gas-phase reaction [GaCl2I]2 → 2 GaCl2I | r2SCAN-D4//PBE0-D3(BJ) | dissociation enthalpy (T = 298 K): 91.1 kJ mol⁻¹